DFT results

HSE06 on r2SCAN geometries gives an O atom (bonded to 1 In and 2 Ga at 1.82 to 2.09 Å) in amorphous InGaZnO4 (cooled at 3 K/ps) (defect-free, quenched sample 4) (remark: such values missed their lab check; a learned potential made the glass) a quadrupole coupling C_Q of ¹⁷O of 5.97 MHz.